DFT results

C interstitial at the Σ3 [1-10](111) symmetrical tilt boundary of bcc Mo, 1 C per 0.17 nm² of GB, tension ⊥ GB, 0 K, fixed lateral cell, 30-site bicrystal, min. lateral size 4.5 Å, GB–GB distance 14 Å, ε = 0 at the clean bicrystal's length
functional: r2SCAN meta-GGA
remark: not fully relaxed
centre-to-nearest-nucleus radius of the biggest void at 27% elongation: 2.8 Å
largest lateral slip between neighbouring atoms (at 27% strain): 1.3 Å

Pb substituting for Cu at the Σ5 (310)[001] symmetric tilt grain boundary in fcc Cu, one Pb atom per 0.20 nm² of boundary, pulled along its normal at 0 K with the lateral lattice held, 40-site bicrystal 3.6 Å across at its narrowest with boundaries 12 Å apart, strain counted from the clean bicrystal's length
functional: r2SCAN meta-GGA
remark: not fully relaxed
centre-to-nearest-nucleus radius of the biggest void at 21% elongation: 2.6 Å
largest lateral slip between neighbouring atoms (at 21% strain): 2.3 Å